Calculated properties

Sc2TiN3(001) surface (No. 139); r²SCAN (remark: on (001), N next to Sc, H to N); r2SCAN dissociative adsorption energy of NH3 (adjacent fragments) 0.01 eV
AgNbO3 (silver niobate) (No. 12); r²SCAN; net magnetization 0.0 μB/atom
BaRh5As3 (No. 63); r²SCAN; net magnetization 0.0 μB/atom
ordered Hg0.5Cd0.25Zn0.25S(110) surface (No. 121); r²SCAN; specific surface energy 0.4 J m-2
KAg15Al16Te8Se24(112) surface (No. 1); r²SCAN; specific surface energy 0.4 J m-2
MgTeO4 (P21/c); r²SCAN; volume 11 Å^3/atom
ZrMnFe (No. 63); r²SCAN; E_form -0.1 eV per atom
Ra2Ge (No. 225); r²SCAN; volume 47 Å^3/atom
Li2GeN2 (No. 122), neutral N vacancy defect (VN); r²SCAN; net moment change per monovacancy (ΔM_vac) 1 μ_B
La3GaO6 (No. 36), H interstitial (H_i); r2SCAN+rVV10; H binding energy (one added atom) -1.82 eV; relaxation volume Ω_rel of an interstitial hydrogen atom 5.1 Å3; net spin moment change of the simulation cell after inserting one hydrogen atom 1 μ_B
ordered GeTe0.125Se0.875 (No. 2); the study of doping limits (r2SCAN+rVV10, against HSE06's band edges); n-type dopability limit below the conduction-band minimum (CBM) 0.45 eV; p-type doping limit relative to the valence band maximum -0.28 eV
freieslebenite AgPbSbS3, neutral S vacancy defect (VS), sulfur chemical potential at its upper limit; r²SCAN; defect formation enthalpy ΔH_f 1.5 eV
Ba8SnGe7O24 (P1); DD-RSH-CAM with spin-orbit coupling; computed VBM–CBM gap 7.2 eV
Sc3AlTiGe3O14 (No. 8), NM calculation; r²SCAN; ρ_calc 4.90 g/cm^3; cohesive energy 6.08 eV per atom
In7GaAs8 (P-4m2), (100) surface; HSE06, as a correction to r2SCAN+rVV10; IP (HSE06) 5.15 eV; electron affinity χ of the lowest-energy surface calculated with HSE06 4.47 eV
AgCdGaTe3 (No. 9); r2SCAN+rVV10; volume 32 Å^3/atom
LuBi7Ti16O44 (No. 1); r2SCANh; net magnetization 0.0 μB/atom
BaNi4Sn12 (Im-3); r²SCAN (remark: another defect is cheaper); lowest antisite pair formation energy 1.83 eV
BiScSe (No. 129), neutral Sc vacancy defect (VSc), scandium chemical potential at its upper limit; r2SCAN+rVV10; defect formation enthalpy ΔH_f 1.6 eV
YPtGe (Pnma); r²SCAN; net magnetization 0.0 μB/atom
TbSeBr (No. 59); r2SCAN+rVV10; shear modulus 17 GPa; Young's modulus E 42 GPa
NaAg7Cd4Si4S16 (P1); r2SCANh; computed VBM–CBM gap 2.3 eV
Zn2Fe(PO4)2 (P-3); r2SCAN+U (remark: the magnetic order is undecided); max. atomic moment 3.54 μ_B; magnetisation μ_0M 0.30 T; min(E_non-FM) − E_FM 0.0 meV per magnetic atom
ZnSnSbP (No. 9); r²SCAN; shear modulus 34 GPa; Young's modulus E 86 GPa